DFT results

r²SCAN+rVV10 gives LiMgPdGa (F-43m) a formation energy of -0.39 eV/atom.